Calculated properties

At the r2SCAN+rVV10 level, the etch step (*O)3SiCl + H2O(g) → (*O)3Si(OH) + HCl(g) (H2O replacing Cl) on hydroxylated (101) face of α-cristobalite (SiO2) bearing 4.9 Q³ silanols per nm² (simulation box with 1.63 nm² in-plane area) shows a ZPE correction to Ea (adsorbed state → TS) of -0.03 eV, a zero-point correction to the barrier measured from the separated reactants of 0.08 eV, a ΔZPE for reactant adsorption of 0.11 eV and a zero-point vibrational energy (ZPVE) correction to the reaction energy, with reactants and products at infinite separation of -0.04 eV.
According to r2SCAN+rVV10, the etch step (*Si)SiH(OH)2 + HF(g) → *SiH + SiHF(OH)2(g) (HF breaking the last Si-Si back bond) on (111) surface of silicon with every outermost atom terminated by a single hydrogen atom (simulation box with 1.15 nm² in-plane area) has a ZPE correction to Ea (adsorbed state → TS) of -0.12 eV, a zero-point correction to the barrier measured from the separated reactants of -0.03 eV, a ΔZPE for reactant adsorption of 0.1 eV and a zero-point vibrational energy (ZPVE) correction to the reaction energy, with reactants and products at infinite separation of 0.01 eV.
According to r2SCAN+rVV10, the etch step (*Ge)2GeF2 + HF(g) → (*Ge)GeF3 + *GeH (HF breaking the Ge-Ge back bond; once the site has reacted with 1 F2) on Si0.5Ge0.5(100)-(2×1), with one F on each dimer atom (1.22 nm² cell) (remark: one random arrangement of the alloy) has a ΔZPE of activation from the adsorbed state of -0.11 eV, a ΔZPE‡ (separated reactants → TS) of -0.04 eV, a ΔZPE of adsorption before reaction of 0.08 eV and a zero-point energy correction to the reaction energy, from separated reactants to product of 0.01 eV.
According to r2SCAN+rVV10, the reaction Al(CH3)3(g) + H* → Al(CH3)2* + CH4(g) (exchange with a surface group; the two bonds swap partners) at a surface Si atom on H-covered 4H-SiC(0001) (0.98 nm² cell) has a zero-point vibrational energy (ZPVE) correction to the barrier height, measured from the adsorbed state of 0.01 eV, a difference in zero-point energy between the transition state and the separated reactants of 0.04 eV, a zero-point correction to E_ads before reaction of 0.02 eV and a ZPE contribution to the overall reaction energy, with reactants and products both at infinite separation of 0.08 eV.